Simulation summary

RPBE//r²SCAN+rVV10 gives the reaction CH3* + H* → CH4(g) (recombinative desorption) at two bonded surface atoms (Ga-CH3 and N-H) on otherwise clean GaN(10-10) having one indium atom in the nearest like top site not bonded to the site (periodic surface cell, 1.32 nm²) (remark: not checked against measurements) a reaction energy (to the separated products) of 1.08 eV, a reaction energy (to the adsorbed products, before desorption) of 1.18 eV and a desorption energy of the gaseous product of -0.11 eV. LAK on r²SCAN geometries predicts that a Ga atom (neighbours O at 1.84, 1.85, 1.87 and 1.90 Å; nearest metal Ga at 2.80 Å; 1.93 Å from the defect) at an O vacancy (charge +2; the missing O was bonded to 2 Ga and 1 Zn; nearest metals Ga at 1.9 Å, Zn at 2.3 Å, Ga at 2.6 Å, Zn at 3.2 Å and Zn at 3.2 Å) in amorphous indium gallium zinc oxide with an atomic ratio of In:Ga:Zn = 1:2:1 (remark: such values missed their lab check; a learned potential made the glass) has a quadrupole coupling C_Q of ⁷¹Ga of 25.3 MHz and a field-gradient asymmetry η of 0.48. ωB97M-V/SMD//B3LYP-D4 predicts that the sixth transition state in the aqueous cleavage of the Si-N bond of Si(NH2)3-NH2 (a cluster model of silicon nitride) by H3PO4 (4 further explicit waters, etchant at 1 mol/L, associative path; at this point: Si-N breaks) has a Si-N Wiberg bond order (bond to the leaving group) of 0.05, an intrinsic atomic orbital charge on the central Si of 1.82 e and an intrinsic atomic orbital charge on the leaving N of -0.87 e. HISS gives Co on Ti's site in anatase TiO2 [I41/amd] (net spin 3 μB at charge +2 and 2 μB at charge +1, in a metastable form at charge +1) (remark: the same atoms are lower as another defect; the spin is unsure; the host itself traps this carrier about as well; this method missed its lab check) a transition level above valence band (+2/+1) of 1.17 eV and a transition level below conduction band (+2/+1) of 3.29 eV. DFT (r2SCAN) gives an O atom (bonded to 3 Ga at 1.83 to 2.02 Å) in amorphous indium gallium zinc oxide with an atomic ratio of In:Ga:Zn = 1:4:1 (pristine, quenched model 8) (remark: such values missed their lab check; a learned potential made the glass) a quadrupole coupling C_Q of ¹⁷O of 4.95 MHz and a field-gradient asymmetry η of 0.28. HSE06 on r²SCAN geometries predicts that an O atom (bonded to 3 Ga at 1.84 to 2.08 Å) (the higher in coupling of 2 such) in amorphous In-Ga-O with In:Ga = 1:5 (pristine, quenched model 8) (remark: such values missed their lab check; a learned potential made the glass) has a quadrupole coupling C_Q of ¹⁷O of 5.22 MHz. transition-state theory on ωB97M-V//r²SCAN+rVV10 gives the ligand transfer F* + SiBr4 → Br* + SiFBr3, which hands Br to a top Hf atom (originally bonded to 6 F) on amorphous-phase HfF4 (1.39 nm^2 surface supercell) (remark: r2SCAN+rVV10 missed its lab check on barriers; one site of one small amorphous model) a log10 of the rate of crossing the barrier in s⁻¹ (from the gas at 1 Torr, per free site, 150 °C) of -3.3, a log10 of the rate of crossing the barrier in s⁻¹ (from the gas at 1 Torr, per free site, 250 °C) of -2.8, a log10 of the rate of crossing the barrier in s⁻¹ (from the gas at 1 Torr, per free site, 350 °C) of -2.4, a log10 of the rate constant of crossing the barrier in s⁻¹ (from the adsorbed state, 150 °C) of 2.1, a log10 of the rate constant of crossing the barrier in s⁻¹ (from the adsorbed state, 250 °C) of 4.0 and a log10 of the rate constant of crossing the barrier in s⁻¹ (from the adsorbed state, 350 °C) of 5.2. r²SCAN+rVV10 gives substitutional Hf on the Mo site with an adjacent H adatom in freestanding single-layer 2H-MoTe2 (remark: the same atoms are lower as another defect; a lower bound, as the guest's own compounds aren't counted; not checked against measurements) a formation energy when neutral (Mo-rich, with Hf from hcp Hf and H from H2 gas) of -0.30 eV and a formation energy when neutral (Te-rich, with Hf from hcp Hf and H from H2 gas) of -0.96 eV. rev-vdW-DF2//r²SCAN+rVV10 predicts that the etch step (*N)2SiF2 + HF(g) + HF(g) → (*N)SiF3 + *NH + HF(g) (HF breaking the Si-N back bond, with a second HF as the proton's relay; once the site has reacted with 1 HF) on a-Si3N4 with 4.3 NH2/nm² and 4.3 NH/nm² (at the silicon atom that originally has 1.59 and 1.61 Å Si-F bonds and 1.73 and 1.75 Å Si-N bonds, losing the 1.73 Å bond, 1.16 nm² per cell) (remark: r2SCAN+rVV10 missed its lab check on barriers; a higher saddle may lie on the way; its edge-sharing tetrahedra may be unusually reactive; one patch of a glass that a learned potential made; one site of one small amorphous model; the surface is metastable, as it has a lower form) has a transition-state energy (relative to the separated reactants) of -0.13 eV and a reverse barrier (from the adsorbed products) of 0.67 eV. rev-vdW-DF2 predicts that an ordered monolayer of the phosphonic acid C10H6F17O3P (R-PO(OH)2 → RPO3H* + ½ H2, R = 1H,1H,2H,2H-perfluorodecyl) on bare Pt(111) surface (3 molecules per square nanometre, with 1 in the computational cell) has a number of gauche bonds in the tails of 0 per cell, a mean number of bonds to the surface of 2 per molecule and a mean bond length from the molecule's O to the surface's Pt of 2.17 Å. HSE06-D3(BJ)//r²SCAN+rVV10 with a CCSD(T) cluster correction predicts that the etch step (*O)3Si(CH3) + Cl(g) → (*O)3Si(CH2•) + HCl(g) (Cl• taking H) on α-cristobalite SiO2(101) surface with 4.9 single silanols/nm² (supercell cross-section 1.63 nm²) (remark: this method missed its lab check on barriers; semilocal DFT tends to lower or remove radicals' barriers) has an activation barrier (from the adsorbed state) of 0.04 eV and an overall barrier (largest rise from any state to a later one, desorption included) of 0.23 eV. ωB97M-V/SMD//B3LYP-D4 with no outer waters and a literature proton hydration energy gives the ionization equilibrium [Y(C6H6O7)(H2O)5]⁺ ⇌ H⁺ + [Y(C6H5O7)(H2O)5] in aqueous media (ligand, in any protonation state: citrate) (remark: this method missed its lab check; the method's mean absolute error on like measurements is 4.1 log units) a pKa at 25 °C of 1.6 and a standard Gibbs energy of reaction at 25 °C of 9.4 kJ/mol. rev-vdW-DF2 predicts that the reaction Ru(CH2CHCH2)2(cod)* → Ru(CH2CHCH2)(cod)* + CH2CHCH2* on Ru(0001) precovered with 10.1 H per nm² (1.59 nm² cell, cod: 1,5-cyclooctadiene) (remark: this method missed its lab check on clean surfaces' barriers; the search may have missed a lower arrangement of the layer; the clean surface's value is doubtful) has an energy of the transition state less that on the clean surface, both relative to the gas of 0.44 eV. RPBE//rev-vdW-DF2 gives 1,3-CHD* on Ir(111) precovered with 5.8 CO nm⁻² (1.03 nm² cell, chd: 1,3-cyclohexadiene) (remark: the same calculation in rev-vdW-DF2 missed its lab check on clean surfaces; the layer rearranges into a higher form than its reference, and a lower one may exist) an adsorption energy (negative if bound) of 0.55 eV and a change in adsorption energy from the clean surface (positive if weaker) of 1.36 eV. DFT (r2SCAN) gives a Zn atom (bonded to 4 O; 3.92 Å from the defect) at interstitial H (charge +1; as a hydroxyl; nearest metals Zn at 2.4 Å, Zn at 2.5 Å, Zn at 2.6 Å, In at 2.7 Å and Zn at 3.0 Å) in amorphous In-Zn-O with In:Zn = 1:2 (remark: not checked against measurements; a learned potential made the glass; without the cell's charged background, about 0.2 eV higher per unit of positive charge; with the core hole its sign may differ) an initial-state Zn 1s binding-energy shift (relative to its element's mean in the defect-free film) of 0.16 eV and an initial-state Zn 1s binding-energy shift (relative to the same atom without the defect) of 0.08 eV. r²SCAN + T-matrix predicts that interstitial Na in BN [F-43m] (charge +1) (remark: not checked against measurements; the defect's scattering is probably a little low; a charged defect's resonance can depend on the cell's size) has a lowest resonant phonon-scattering frequency (sharp or broad, from the scattering phase shifts) of 10 THz.